Simulation summary

ThSn<sub>2</sub>O<sub>6</sub> (C2/m, no. 12) / HSE / computed E<sub>gap</sub>: 4.6 eV
Li<sub>6</sub>TaSe<sub>4</sub>Br<sub>3</sub> (R3, no. 146) / r²SCAN / total magnetic moment per atom: 0.0 μB per atom
MoO<sub>3</sub> (Pbcm, no. 57), wavelength: 193 / HSE06 with independent particles, at long wavelengths / HSE06 independent-particle refractive index in the long-wavelength limit: 2.28 / static-limit birefringence Δn(0) at the HSE06 independent-particle level: 0.212 [expt.: MoO3 (Pnma): refractive index 2.3]
Cu<sub>2</sub>NiO<sub>3</sub> (Pmmn, no. 59) / Boltzmann equation in r²SCAN+U (remark: without scattering by spins) / r2SCAN+U Boltzmann-transport phonon thermal conductivity anisotropy factor (highest/lowest direction) at T = 300 K: 1.63 / smallest principal value of the lattice thermal conductivity tensor at 300 K from the Boltzmann transport equation with r²SCAN+U: 15.59 W/mK / average lattice thermal conductivity at 300 K (r2SCAN+U): 20.36 W/mK
AlH<sub>2</sub>SI<sub>3</sub> (P2<sub>1</sub>, no. 4) / r²SCAN+rVV10 / average volume per atom: 30 A^3/atom
As<sub>2</sub>Te<sub>2</sub>Se (R-3m, no. 166) / r²SCAN / ε<sub>∞</sub> (r2SCAN): 32.88
LaSbSiO<sub>6</sub> (P6<sub>3</sub>22, no. 182) / r²SCAN / α<sub>V</sub>/3 at 300 K (r2SCAN, full QHA): 4.1 ppm/°C / fraction of the positive contribution to thermal expansion canceled by modes with negative Grüneisen parameters at 300 K (r2SCAN): 3 % / r2SCAN lattice thermal conductivity to linear CTE ratio κ<sub>L</sub>/α at 300 K: 2.71 MW/m
In<sub>4</sub>SeS<sub>4</sub> (I4/m, no. 87) / GGA-PBEsol / average volume per atom: 23 A^3/atom
La<sub>6</sub>AgIn<sub>3</sub>Te<sub>2</sub>Se<sub>12</sub> (P3, no. 143) / r²SCANh / ΔH<sub>f</sub>: -1.7 eV atom⁻¹
Gd2CuMnO6 (P21/m) / r²SCAN+U, with HSE06's ε∞ / static dielectric constant: 19
BiNbO<sub>4</sub> (C2/c, no. 15) / HSE06, on the structure from r²SCAN+rVV10, of the electrons alone, at long wavelengths / Δn (HSE06): 0.181 / refractive index from the HSE06 hybrid functional: 2.404
Ga<sub>2</sub>Al<sub>3</sub>B<sub>3</sub>O<sub>12</sub> (P2<sub>1</sub>/c, no. 14) / r²SCAN / average volume per atom: 8 A^3/atom
PrCuO<sub>3</sub> (R-3c, no. 167) / r²SCAN+U / D<sub>calc</sub>: 7.38 g/cm³ / energy relative to competing phases: 24 meV atom⁻¹
Li<sub>2</sub>LaScCd<sub>2</sub>Sb<sub>4</sub> (P-3m1, no. 164) / GGA-PBEsol / bulk modulus: 51 GPa
MoTc4Si3 (C2/m) / linear response in r²SCAN / electron-phonon coupling parameter λ<sub>el</sub>-ph: 1.11
Sr<sub>2</sub>IrO<sub>4</sub> (Cmce, no. 64) / r²SCAN / ΔH<sub>f</sub>: -2.2 eV atom⁻¹
(311)-oriented BaInNb<sub>2</sub>O<sub>6</sub> surface (Fm-3m, no. 225) / r²SCAN / surface energy per unit area: 0.8 J m⁻²
Sr<sub>3</sub>Ca<sub>6</sub>Sn<sub>2</sub>GeS<sub>12</sub> (P3m1, no. 156) / HSE / computed direct gap E<sub>g</sub>^dir: 1.40 eV
In<sub>2</sub>GaAlSiTe<sub>4</sub> (P1, no. 1) / r²SCAN+rVV10 / ΔH<sub>f</sub>: -0.4 eV atom⁻¹
MnAlAsSe (R3m, no. 160) / r²SCAN / max. atomic moment: 4.25 μB / net magnetization: 0.00 T / magnetic energy difference ΔE = E<sub>other</sub> − E<sub>FM</sub> (lowest-energy other order): -130.8 meV per magnetic atom
ScNb<sub>3</sub>O<sub>6</sub> (R-3, no. 148) / HSE / computed E<sub>gap</sub>: 1.1 eV
CaCdFeTaO<sub>6</sub> (R3, no. 146) / r²SCAN+U / bulk modulus: 170 GPa
Hf<sub>2</sub>TaN<sub>2</sub> (R3m, no. 160) / GGA-PBEsol / total magnetic moment per atom: 0.0 μB per atom
KBi(CO<sub>3</sub>)<sub>2</sub> (P2<sub>1</sub>, no. 4) / rev-vdW-DF2 / D<sub>calc</sub>: 4.13 g/cm³ / energy relative to competing phases: 14 meV atom⁻¹
NaCuSiS<sub>3</sub> (Cc, no. 9) / r²SCAN, of the electrons alone, at long wavelengths / n<sub>max</sub> − n<sub>min</sub>: 0.079 / optical index n: 2.345
Sr<sub>6</sub>Tl<sub>2</sub>Ga<sub>9</sub>Al<sub>6</sub>Ge<sub>31</sub> (R3, no. 146) / r²SCAN / average volume per atom: 23 A^3/atom
HfTaWB<sub>2</sub> (P4<sub>2</sub>/mnm, no. 136) / r²SCAN / average volume per atom: 13 A^3/atom
(001)-oriented RbTlGa<sub>2</sub>Te<sub>3</sub> surface (P2/m, no. 10) / r²SCAN+rVV10 / surface energy per unit area: 0.3 J m⁻²
Ag<sub>3</sub>HgVO<sub>4</sub> (P1, no. 1) / r²SCAN / shear modulus G: 19 GPa / Young's modulus: 53 GPa
PtGeSe (P2<sub>1</sub>3, no. 198) / HSE06 with spin-orbit coupling / E<sub>g</sub>,dir − E<sub>g</sub> (HSE06+SOC): 0.43 eV / HSE06 band gap reduction due to spin-orbit coupling: -0.02 eV
Li<sub>6</sub>BaBi<sub>2</sub>Te (R3m, no. 160), temperature: 600, bands: hse06, carriers: electrons, doping: 19 / phonons at Γ and the response to a field (r²SCAN+rVV10) / static dielectric constant ε<sub>s</sub> (AMSET input): 19.0 / effective polar optical phonon energy ħω_po: 23 meV
Y2Pt6Ge (C2/m) / r²SCAN / shear modulus G: 55 GPa / Young's modulus: 150 GPa